Calculated properties

| Crystal | Symmetry | System | Method | Median free path (heat carriers) [nm] | Median speed (heat carriers) [km/s] | Median lifetime (heat carriers) [ps] |
|---|---|---|---|---|---|---|
| SrBON | #14 | at T = 300 K | r2SCAN | 22 | 2.7 | 7.5 |
| perovskite sodium metaantimonate | #62 | at T = 600 K | r2SCAN | 12 | 3.6 | 3.2 |